Computed values

When a C atom (bonded to 3 H and C; 1.4 Å above the adsorbate-free surface's top heavy atom) of intact adsorbed AlEt2Cl on (101) surface of α-cristobalite SiO2 with a single-silanol density of 4.9 nm⁻² (at a coverage of 0.61/nm²) is calculated with HSE06 ΔSCF on r2SCAN+rVV10 geometries (remark: not checked against measurements), the core-level C 1s binding-energy shift (relative to C bonded to 3 H and C in gaseous AlEt2Cl, a mean over 2 such atoms) is -0.72 eV.